DFT results

Q: What does HSE06 give for Fr2NaCu2Cl6 (space group C2/m)?
A: The sizes of the largest moments within atomic spheres (Cu) is 0.36 μB.